First-principles data

[DFT-r2SCAN] In6Ga7 (R-3m): gallium 4p occupation number per atom = 1.8, band center ε_4p − EF of occupied Ga states = -4.19 eV
[DFT-r2SCAN] Mg1 Pr1 Rh1 (#62): interband imaginary permittivity ε″ at 3 eV = 15, interband imaginary permittivity ε″ at 5 eV = 4.7
[r2SCAN+rVV10] C6 N6 O3 (#4): volume per atom = 13 Å³/atom
[DFT-r2SCAN] P1 S3 Sc8 Se3 (#166): ΔHf = -1.8 eV/atom